Computed values

Q: What does r²SCAN give for NiGe₃ (P2₁, no. 4)?
A: The formation energy is -0.1 eV/atom.

Task: estimate the r2SCAN+rVV10 result for Mn₂Zn₃Sb₄ (P-3m1, no. 164).
Answer: formation energy 0.0 eV/atom